First-principles data

Formula & System & Theory & Remark & Result \\
\hline
a free-standing (001) film of 6 cation layers cut from tetragonal (P42/nmc) Hf0.5Zr0.5O2 & indexed on a 3.6 × 3.6 × 5.2 Å cell, Hf and Zr in alternate planes, with 1 HCl taken up on each face per 26 Å² cell & PBEsol on r2SCAN+rVV10 geometries & not checked against measurements; the film left that phase as it relaxed, and what it became depends on the search & excess energy per surface area (mean of both faces, relative to the crystal and free HCl at 0 K) 0.211 J/m²; energy relative to the bulk monoclinic (P21/c) phase and free HCl at 0 K 162.9 meV per cation; energy change from the bare film (per HCl taken up, negative if favorable) -1.894 eV \\
free-standing ZrO2 slab (parent phase: polar orthorhombic Pca21, orientation: (101), cation layers: 16) & bulk polarization along c, pristine surfaces, named by the polarization of the unrelaxed slab & PBEsol on r2SCAN+rVV10 geometries & not checked against measurements; the film left that phase as it relaxed, and what it became depends on the search & excess energy per surface area (mean of both faces, relative to the crystal) 1.780 J/m²; energy relative to the bulk monoclinic (P21/c) phase 309.8 meV per cation; vacuum level at the polarization's positive face minus that at its negative face 0.00 eV \\
free-standing HfO2 slab (parent phase: polar orthorhombic Pca21, orientation: (011), cation layers: 8) & polarization along c, HCl adsorbed on both sides, 3 per side per 37 Å² surface cell & r2SCAN+rVV10 & not checked against measurements; includes the effect of the field from its faces' net charge; it may have no barrier to the lower form; only metastable & excess energy per surface area (mean of both faces, relative to the crystal and free HCl at 0 K) 0.074 J/m²; energy relative to the bulk monoclinic (P21/c) phase and free HCl at 0 K 66.2 meV per cation; energy above the lowest structure found for this film 18 meV per cation \\